Ca2HgBr6 (C2/m)
functional: MACE-MPA-0+D3(BJ) (machine-learned potential)
bulk modulus: 18 GPa

TaPd₂ (010) surface (Immm, #71), 9.6 Å thick film
functional: HSE06
work function: 4.4 eV